r2SCAN+rVV10 run on Co4PtAl5 [P4/mmm] finished: N(E) within ~0.2 eV of EF = 0.296 states/eV per atom
HSE06+D3 run on C₂H₁₈CdN₂O₁₂S₂ [#2], (001) biaxial strain, ε∥ = +1.6%, ε⊥ = 0 finished: calculated lowest direct bandgap = 6.625 eV
optPBE-vdW run on cinnabar (HgS) [#154], pressurized to 0.5 GPa finished: electron effective mass m* = 0.73 m₀; vs expt.: HgS (sphalerite, F-43m) at ambient pressure: electron mass = 0.045 m_e
r²SCAN run on SmRuGe [P4/nmm] (remark: doubtful: it includes the strain energy of another functional's geometry) finished: ΔEf = -0.67 eV/atom